Simulation summary

* anatase TiO$_{2}$(001) bearing 4.7 terminal OH per nm², band of the torsion of OH bonded to Ti (mixed with the bend of OH bonded to Ti; the higher in wavenumber of 2 such; one mode per cell), lateral cell size 1.3 nm²: PBEsol (remark: such values missed their lab check in r2SCAN+rVV10; the real surface's full reconstruction is left out) harmonic vibrational wavenumber ν̃ 1110 1/cm
* low-cristobalite SiO$_{2}$(101) covered with OCH$_{3}$ at an areal density of 4.9 nm⁻², Si atom (in Cl3Si; bonded to 3 Cl, and to O of the surface) of reacted SiCl4 (split into Cl3Si (on O) and CH3Cl (with CH3 from the slab, with no bond to the surface)), surface concentration Γ = 0.61 nm⁻²: r2SCAN ΔSCF on r2SCAN+rVV10 geometries (remark: its lab check passed, but had no case like this; other products may be lower) Si 2p3/2 binding energy (referenced to the vacuum level of the adsorbate-free surface, calibrated to one measured line) 108.60 eV, Si 2p3/2 BE shift from the substrate signal 1.00 eV, initial-state contribution to the Si 2p3/2 core-level shift relative to the substrate peak 1.42 eV, relaxation contribution to the Si 2p3/2 chemical shift with respect to the substrate peak -0.42 eV
* wurtzite GaN co-doped with Sr (25% of cation sites) and Ti (25% of cation sites), fully relaxed Ga$_{24}$Sr$_{12}$Ti$_{12}$N$_{48}$ supercell, one special quasi-random structure: r2SCAN (remark: not checked against measurements) a 3.420 Å, unit-cell dimension along the c axis 5.366 Å
* 4-atom Ru cluster on hydroxylated monoclinic HfO$_{2}$(-111), with 2.3 terminal OH and 2.3 bridging OH per nm², most stable cluster geometry obtained, surface reaction not included: r2SCAN+rVV10 (remark: this method missed its lab check; the intact adatom is only metastable; rests on an intact structure that is metastable against reacting with the surface) energy gain per atom on clustering of isolated adatoms (positive if clustering is favourable) 1.07 eV, dissociation energy for loss of one atom as an isolated adatom 1.92 eV
* Pd_Rh in Rh(111) (site depth 4.3 Å): r2SCAN+rVV10 on rescaled rev-vdW-DF2 geometries (remark: the same calculation in rev-vdW-DF2 missed its lab check on pure metals; the slab may have a lower magnetic state) substitution energy E$_{sub}$ (Pd on the Rh site, elemental solid reference states) 0.32 eV
* dissociation of adsorbed AlI$_{2}$ into AlI* and I* on Al-terminated Ni$_{2}$Al$_{3}$(10-11): harmonic transition-state theory on optB88-vdW//rev-vdW-DF2 (remark: the same calculation in rev-vdW-DF2 missed its lab check on barriers) log10 of the forward rate coefficient in s⁻¹ at 200 °C 10.5, log10 of the forward rate coefficient in s⁻¹ at 300 °C 10.8, log10 of the forward rate coefficient in s⁻¹ at 400 °C 11.0, log10(k$_{rev}$/s⁻¹) at 300 °C, per site at unit coverages 6.3
* surface step HfI$_{4}$* + SiH$_{3}$* → HfI$_{3}$* + SiH$_{3}$I* at the Si-terminated (210) surface of HfSi (axes b < c < a): harmonic transition-state theory on RPBE//rev-vdW-DF2 log10 of the forward rate constant in s⁻¹ at 200 °C, per site at unit coverages 5.0, log10 of the forward rate constant in s⁻¹ at 300 °C, per site at unit coverages 6.3, log10 of the forward rate constant in s⁻¹ at 400 °C, per site at unit coverages 7.2, log10(k$_{rev}$/s⁻¹) at 300 °C, per site at unit coverages 7.2
* clean 4H-SiC (11-20), Si atom (in ClH2Si; bonded to 2 H and Cl, and to C of the surface) of reacted SiH2Cl2 (split into ClH2Si (on C and Si) and Cl (on Si)), surface concentration Γ = 0.93 nm⁻²: PBEsol ΔSCF on r2SCAN+rVV10 geometries (remark: not checked against measurements; other products may be lower) Si 2p3/2 core-level shift relative to Si bonded to 2 H and 2 Cl in gas-phase SiH$_{2}$Cl$_{2}$ -1.66 eV
* amorphous InGaZnO$_{4}$ capped with amorphous SiO$_{2}$, O vacancy with added N (charge +5; 2.1 Å into the amorphous InGaZnO4 from the interface; nearest its centre are N at 0.0 Å, O at 1.2 Å and O at 1.3 Å) in a stack: PBEsol on HSE06 geometries (remark: atoms' shifts narrowly missed their lab check; one small model of the interface; includes a wider rearrangement of the stack; an unsure alignment; atoms move off their sites; the passivant doesn't stay bonded at the defect) initial-state contribution to the defect-induced Zn 2p binding-energy shift of an atom 3.6 Å from the defect's center 0.86 eV, defect-induced initial-state O 1s binding-energy shift for one atom 3.7 Å from the defect center (lower-valued of 2 site types at that distance) 0.98 eV, initial-state O 1s core-electron binding energy shift (ΔCEBE) induced by the defect on one atom lying 3.7 Å from its centre, the higher in value of 2 classes at that radius 2.45 eV, initial-state contribution to the defect-induced Ga 2p binding-energy shift of an atom 3.8 Å from the defect's center 0.48 eV
* C [Fd-3m], O on C's site next to a vacancy of C, net spin 0 μB at charge +2 and 1 μB at charge +1: DD-r2SCAN (remark: may be a broken-symmetry spin state; such barriers missed their lab check, and real ones can be far lower) classical thermal barrier for hole capture from the 1D configuration-coordinate model, starting charge state +1 0.01 eV, Marcus-theory energy barrier to hole capture, initial charge +1 0.01 eV
* polar α-In$_{2}$Se$_{3}$-type monolayer In$_{2}$Te$_{3}$ covered with a monolayer of GaSe, 2×2 top layer, 30° interlayer rotation, √3×√3 polar bottom layer strained to fit, its intrinsic dipole pointing to GaSe above its fourfold side: optB86b-vdW (remark: not checked against measurements) conduction band minimum of GaSe relative to the vacuum level below the polar layer -4.664 eV
* gaseous AlCl2(iPr-amd), name: dichloro(N,N'-diisopropylacetamidinato)aluminium: B2GP-PLYP-D3(BJ)//ωB97X-D3(BJ) (remark: not checked against measurements) VIE 8.44 eV, IE_ad 8.12 eV
* hafnium nitride (HfN) [#225], freestanding [110]-oriented nanowire, 0.8 nm in diameter,, 14-atom Hf$_{7}$N$_{7}$ repeat unit: RPBE on rescaled r2SCAN geometries (remark: not checked against measurements) energy per atom relative to the bulk crystal at 0 K 0.779 eV/atom, effective surface energy γ$_{eff}$ at 0 K (excess energy per nominal area) 2.14 J/m^2
* Be-doped 3C-SiC (F-43m, 7.6×10²⁰ cm⁻³, 1.56% of Si sites substituted), ordered doping, neutral 3m-symmetry centers, lattice parameters constrained to undoped r2SCAN values, excluding spin-orbit coupling: LAK on r2SCAN geometries (remark: not checked against measurements; another form is close in energy, and other methods may prefer it) Be contribution to the conduction band minimum 0.3 %, exchange splitting of the conduction band minimum (minority minus majority spin) 0.001 eV
* post-reaction complex of the ligand exchange RhH$_{2}$Cl + BH$_{3}$ → RhH$_{3}$ + BH$_{2}$Cl in the gas phase, singlet spin state: ωB97X-D3(BJ) ΔS with respect to the free reactants at 298 K and 1 bar -145.5 J/(mol K), Rh–B distance for the extra bond between the two reactants 2.02 Å, Mayer bond order for the additional inter-reactant Rh-B bond 0.73, Rh–H distance for the extra bond between the two reactants 1.93 Å, Mayer bond order for the additional inter-reactant Rh-H bond 0.22, sum of Hirshfeld atomic charges Σq over the fragment from reactant 1 0.07 e
* amorphous phase of Ta$_{2}$O$_{5}$, reaction Ta-O + H2S → Ta-SH + H-O of one molecule with one Ta-O bond, at the bond site of the lowest-energy saddle point identified: PBE0-D3(BJ) on r2SCAN+rVV10 geometries (remark: barely checked against measurements; a learned potential made the glass; probably about 0.2 eV too low, to judge by coupled cluster on molecules; the search is unsure in glasses with a metal; not counting bonds whose product is barely a minimum; the attacked bond doesn't fully break; a higher saddle may lie on the way; includes the molecule's move from another atom, where it may react more easily) activation energy E$_{a}$ from the lowest-energy pre-reaction state at the bond 0.72 eV